MACE-MPA-0 (machine-learned potential) predicts that rhombohedral cadmium hafnium oxide (CdHfO3) (space group R-3) (on the lattice of CaHfO3) has a shear modulus (Hill average) of 36.63 GPa, a Young's modulus (Hill average) of 100.1 GPa, an elastic constant C11 of 229.4 GPa, an elastic constant C12 of 118.6 GPa, an elastic constant C13 of 72.63 GPa and an elastic constant C33 of 166.4 GPa.

DFT-r2SCAN predicts that tetragonal lithium plutonium oxide (Li3PuO4) (space group I4/mmm) has a volume of 10.1 Å³/atom.

rigid-ion Morse (force field) predicts that triclinic Zn4Si3GeO12 (space group P-1) (at 2.5 GPa) has a volume of 8.7 Å³/atom.

AM05 gives orthorhombic Sc4AsTeSeS (space group Imma) (Imma order with 50% unlike pairs) a density of states within about 0.4 eV of the Fermi level of 0.473 states/eV per atom.